Computed values

| formula | symmetry | case | theory | remark | principal ¹⁷O hyperfine value (smallest in size) [MHz] | principal ¹⁷O hyperfine value (middle in size) [MHz] | principal ¹⁷O hyperfine value (largest in size) [MHz] | core-polarization part of the isotropic ¹⁷O hyperfine coupling [MHz] |
|---|---|---|---|---|---|---|---|---|
| beta-Ga₂O₃ | - | O self-interstitial adjacent to Ti on the Ga site (Oᵢ–Ti_Ga), charge 0, spin 1/2, on the Ga site with 6 O at a mean 2.00 Å, about C1 symmetry, nucleus: O with 3 Ga at 1.84 to 1.93 Å, 2.24 Å from the atom with the most spin | HSE06 | this charge is never the stable one | -15.2 | -15.7 | -64.4 | 13.4 |
| HfO₂ | Pca2₁ | Mg on the Hf site adjacent to C on the O site (MgHf–CO), charge +1, spin 1/2, on the O site with 3 Hf at a mean 2.10 Å, about C1 symmetry, nucleus: O with 1 Mg at 2.03 Å and 3 Hf at 2.14 to 2.22 Å, 3.21 Å from the atom with the most spin | HSE06 | the electron may be partly the host's own | -6.64 | -6.68 | -12.9 | 1.42 |